Computed values

1L-HfS2 on polar 1L-CuInP2Se6, (√3×√3)R30° on (1×1), polar layer strained to fit, with HfS2 on its Cu-bearing face and its dipole pointing toward that face | HSE06 on r2SCAN+rVV10 geometries (remark: not checked against measurements) | valence band maximum relative to the vacuum above (at Γ in the supercell's folded zone): -5.924 eV | share of the valence band maximum on layer 1 from the bottom: 100 % | share of the valence band maximum on layer 2 from the bottom: 0.00 % | conduction band minimum relative to the vacuum above (at M in the supercell's folded zone): -4.935 eV | share of the conduction band minimum on layer 1 from the bottom: 1 % | share of the conduction band minimum on layer 2 from the bottom: 99 %
antiparallel AbC AccA stacking of a GaSe-prototype InS layer on a SnSe2 layer, stacking listed bottom to top, anions in uppercase, layers strained to a common in-plane lattice constant | rev-vdW-DF2 (remark: not checked against measurements) | valence band maximum relative to the vacuum above: -6.199 eV | conduction band minimum relative to the vacuum above: -5.474 eV
a 6-layer stack of MoS2 in AbA BcB AbA BcB CaC BcB stacking, sites lettered from the bottom, anions in capitals | LDA (remark: not checked against measurements) | valence band maximum relative to the vacuum above: -5.389 eV | conduction band minimum relative to the vacuum above: -4.633 eV
0°-aligned MgBr2-on-GaSe heterobilayer with AbbA-BcA stacking order, stacking listed bottom to top, anions in uppercase, layers strained to a common in-plane lattice constant | HSE06 on r2SCAN+rVV10 geometries (remark: not checked against measurements) | valence band maximum relative to the vacuum above (at 0.21 of the way from Γ to K): -6.172 eV | share of the valence band maximum on layer 1 from the bottom: 97 % | share of the valence band maximum on layer 2 from the bottom: 3 % | conduction band minimum relative to the vacuum above (at Γ): -3.383 eV | share of the conduction band minimum on layer 1 from the bottom: 98 % | share of the conduction band minimum on layer 2 from the bottom: 2 %
bilayer of H-WSTe (Te-W-S from the bottom) on H-WSTe (S-W-Te from the bottom) in AbA CbC stacking, registry given bottom first, anions in caps | rev-vdW-DF2 with spin-orbit coupling (remark: not checked against measurements) | valence band maximum relative to the vacuum above (at Γ): -5.892 eV | share of the valence band maximum on layer 1 from the bottom: 50 % | share of the valence band maximum on layer 2 from the bottom: 50 % | conduction band minimum relative to the vacuum above (at 0.59 of the way from Γ to K): -4.841 eV | share of the conduction band minimum on layer 1 from the bottom: 50 % | share of the conduction band minimum on layer 2 from the bottom: 50 %
bilayer of GaSe-type Ga2SSe (Se-Ga-Ga-S from the bottom) on HfS2 in AbC AccA stacking, stacking listed bottom to top, anions in uppercase, layers strained to a common in-plane lattice constant | r2SCAN+rVV10 (remark: not checked against measurements) | valence band maximum relative to the vacuum above (at 0.21 of the way from Γ to K): -6.309 eV | share of the valence band maximum on layer 1 from the bottom: 10 % | share of the valence band maximum on layer 2 from the bottom: 90 % | conduction band minimum relative to the vacuum above (at M): -5.273 eV | share of the conduction band minimum on layer 1 from the bottom: 100 % | share of the conduction band minimum on layer 2 from the bottom: 0.00 %
2-QL Ga2Te3 film (α-In2Se3 prototype) with AcBbA–BcCaB stacking and a tetrahedral–tetrahedral interface, registry given bottom first, anions in caps | rev-vdW-DF2 with spin-orbit coupling (remark: not checked against measurements; rough, as the gap is nearly or fully closed; a layer's own planes slip at some shifts, so it may keep its form only by symmetry) | valence band maximum relative to the vacuum above (at Γ): -5.153 eV | share of the valence band maximum on layer 1 from the bottom: 25 % | share of the valence band maximum on layer 2 from the bottom: 75 % | conduction band minimum relative to the vacuum above (at M): -5.124 eV | share of the conduction band minimum on layer 1 from the bottom: 75 % | share of the conduction band minimum on layer 2 from the bottom: 25 %
single-layer NbOI2-type TaOFCl with F up and Cl down, after relaxation of an initially polar structure | r2SCAN+rVV10 (remark: not checked against measurements; it has no polar well) | valence band maximum relative to the vacuum above (at S): -6.321 eV | conduction band minimum relative to the vacuum above (at Y): -5.466 eV